[GGA-PBEsol] iron (space group Fm-3m), (110) surface plane, 4.8 Å film (remark: doubtful): work function = 4.66 eV; vs experimental value: Fe (phase not stated): work function 4.5 eV (single crystal, (110) face, stepped surface)
[PBE+D3(BJ)] Mo₂VS₄Se₂ (space group Cm), nanosheet, 2 layers (remark: doubtful): work function = 5.44 eV
[r2SCAN meta-GGA] TaW (space group Cmmm), (100) surface plane, 11.2 Å film: work function = 3.99 eV
[r2SCAN meta-GGA] Fe5Co (space group Cmmm), (010) surface, 6.0 Å film: work function = 4.89 eV
[GGA-PBE] MoPAs (space group Cmc2₁), (010) surface plane, 5.8 Å film: work function = 4.78 eV
[GGA-PBE] PtIr (space group R-3m), (11-20) surface, 9.6 Å film: work function = 5.15 eV
[DFT-LDA] NbPt₂ (space group Immm), (010) surface plane, 9.9 Å film: work function = 5.02 eV
[r2SCAN meta-GGA] TiTaRe₂ (space group Fm-3m), (110) surface plane, 4.5 Å film: work function = 4.63 eV